Calculated properties

## SrCu3S3O (#6)
DFT (r2SCAN) results
mass density: 4.164 g/cm3
mean distance to the closest neighbouring atom: 2.177 Å
a: 6.198 Å
unit-cell parameter b: 4.041 Å
unit cell dimension c: 6.936 Å
conventional-cell β: 116.3 °

## ScTaN2O (#26)
r²SCAN+D3(BJ)-ATM results
average electron effective mass: 0.76 mₑ

## CaHgBr2 (#166)
DFT-PBEsol results
elastic stiffness constant C13: 3.36 GPa
elastic stiffness constant C33: 8.51 GPa
elastic stiffness constant C44: 2.12 GPa
νH: 0.262
longitudinal sound speed in the polycrystalline material: 1.711 km/s
transverse sound velocity vt of the polycrystalline aggregate: 0.972 km/s

## Sr2Cr3As2O2 (#119), at p = 8 GPa
DFT (r2SCAN) results
magnetic moment per atom: 0.34 μB/atom